Computed values

compound & symmetry & method & result \\
\hline
Cs$_{4}$OsH$_{6}$ & Im$\bar{3}$m & r2SCAN+rVV10 & site moments (Os) 0.20 μB \\
W$_{2}$Fe$_{21}$B$_{6}$ & Fm$\bar{3}$m & r2SCAN & site moments (W) -0.66 μB; site moments (B) -0.20 μB \\
YSc$_{3}$Ru$_{2}$ & P4/mmm & r2SCAN & site moments (Y) 0.09 μB \\
Li$_{6}$FeO$_{6}$ & R$\bar{3}$ & r2SCAN+U & site moments (Fe) 2.64 μB; site moments (O) 0.16 μB \\